First-principles data

Crystal; Space group; Case; Method; Density of electronic states g(E) within roughly 0.4 eV on either side of the Fermi level [states/eV per atom]
Ca₂Pt₅P₂; P4/mmm; calcium-site zirconium (16-fold site), 1 out of 8; DFT (r2SCAN); 0.280